formula	theory	remark	energy change of the surface reaction, each species adsorbed on its own [eV]
Pt(CH3)2(CO)2* + H* → Pt(CH3)(CO)2* + CH4* step on the (111) surface of Pt	RPBE//rev-vdW-DF2	this method puts whole depositions too far uphill; a ligand is bound by another atom than usual	-0.38
elementary step SiH3OCH3(ad) → CH3O(ad) + SiH3(ad) on HfSi(210) terminated by Si atoms (axis order b < c < a)	RPBE//rev-vdW-DF2	not checked against measurements	-0.32